Calculated properties

When In₅Sb₂PS₃ in #25 is calculated with LDA (remark: doubtful: it includes the strain energy of another functional's geometry), the energy of mixing from In5Sb3S3 and In5P3S3 in the Pmm2 structure is 16.92 meV/atom.